Calculated properties

## HfZr₃Sb₂As₂ in P3m1, No. 156
rMS-RPBEl results
DOS near EF (about ±0.4 eV): 0.308 states/eV per atom

## orthorhombic BFO
DFT-PBEsol results
remark: not the ground state
DOS near EF (about ±0.4 eV): 0.624 states/eV per atom
spin polarization near EF: -56.03 %
maximum site-projected spin moment: 2.850 μ_B
measured: BiFeO3 (R3c): ordered moment 3.75 μB (for Fe)

## L12 Fe₃Pt, Bi_Pt, 1-in-8 replacement
DFT-PBEsol results
DOS near EF (about ±0.4 eV): 1.203 states/eV per atom
spin polarization near EF: -26.33 %
maximum site-projected spin moment: 2.553 μ_B

## Sr₂Rh₃Sn in R-3m, No. 166, Pb_Sn, 1-in-4 replacement
DFT (LDA) results
DOS near EF (about ±0.4 eV): 0.638 states/eV per atom